Computed values

With DD-PBE0 on HSE06 geometries, we obtain for Si on the Hf site adjacent to an Y atom occupying a Hf lattice site in zircon-type HfSiO₄ (charge -2, spin 1/2, about C1 symmetry, nucleus: Y with 8 O at 2.18 to 2.39 Å, part of the defect, 3.2 Å from the atom with the most spin) (remark: the isotropic part lacks core polarization) an isotropic ⁸⁹Y hyperfine coupling a of -0.95 MHz and an axial ⁸⁹Y hyperfine coupling b (A∥ = a + 2b) of -0.14 MHz.
Calculations on tetragonal (P42/nmc) Hf0.75Zr0.25O2 with Si on 3.12% of the cation sites (stress-free, one quasi-random Hf23Zr8SiO64 cell) with r2SCAN+rVV10 (remark: the tetragonal cell is distorted, and is tetragonal only on average; the atoms moved further after the cell was relaxed, which leaves some stress) yield a density of 9.247 g/cm³ and an effective polar phonon frequency of 220 cm-1.
With RPBE//r2SCAN+rVV10, we obtain for the etch step *InF + F2(g) → *InF-F + F (on 1 As), where F is shared with In (F2 splitting its F-F bond; once the site has reacted with 1 F2) on InAs (110) surface, no adsorbates (1.57 nm² cell) (remark: not checked against measurements) an adsorption energy before reaction (negative if bound) of -0.01 eV and a reaction energy (from the separated reactants to the product) of -4.91 eV.
Calculations on a Ga atom (bonded to 4 O; 3.65 Å from the defect) at an O vacancy holding two H (charge 0; as two H on metals; the missing O was bonded to 1 Ga and 3 Zn; nearest metals Ga at 1.6 Å, Zn at 2.1 Å, Zn at 2.2 Å, Zn at 2.7 Å and Zn at 3.4 Å) in amorphous 1:3:6 indium-gallium-zinc oxide with LAK on r2SCAN geometries (remark: such values missed their lab check; a learned potential made the glass; the sign means little, as η is near 1) yield a quadrupole coupling C_Q of ⁷¹Ga of -19.8 MHz.